Computed values

Q: What does HISS+SOC give for the (100) surface of ZrNiCuSi2 (space group I-4m2) (5.6 Å film)?
A: The electronic DOS in a window of about ±0.2 eV centered on the Fermi energy is 0.642 states/eV per atom.

Q: What does HSE12s give for a (001)-cut slab of Ir6 Mg5 Ti1 (film thickness ~13 Å, {110}-oriented with respect to the parent cubic axes, In in place of the outermost Mg)?
A: The electronic DOS in a window of about ±0.2 eV centered on the Fermi energy is 0.338 states/eV per atom.

Q: What does WC give for the (110) surface of Nb2Ru3Al (space group P4/mmm) (8.8 Å film) (remark: doubtful)?
A: The electronic DOS in a window of about ±0.2 eV centered on the Fermi energy is 0.529 states/eV per atom.

Task: estimate the HSE12s result for a (1 0 0)-oriented surface of C6 Hf2 Ta3 V1 (space group C2/m, No. 12) (t_film = 4.7 Å).
Answer: electronic DOS in a window of about ±0.2 eV centered on the Fermi energy 0.390 states/eV per atom

Task: estimate the SG4 result for a (0 0 1)-oriented surface of Pt8 Ta1 (space group I4/mmm, No. 139) (t_film = 3.9 Å).
Answer: electronic DOS in a window of about ±0.2 eV centered on the Fermi energy 1.030 states/eV per atom

Q: What does r2SCAN meta-GGA give for the (110) surface of Sr2CaMg3 (space group P4/mmm) (11.5 Å film)?
A: The electronic DOS in a window of about ±0.2 eV centered on the Fermi energy is 0.916 states/eV per atom.

Task: estimate the SOGGA result for a (110) film of TaPt (about 9 Å thick ({11-22} on the underlying hexagonal axes)).
Answer: electronic DOS in a window of about ±0.2 eV centered on the Fermi energy 0.793 states/eV per atom

Task: estimate the DFT (PBEsol) result for a (1 0 0)-oriented surface of Ca2 Rh2 Zn1 (space group C2/c, No. 15) (t_film = 14.1 Å).
Answer: electronic DOS in a window of about ±0.2 eV centered on the Fermi energy 0.556 states/eV per atom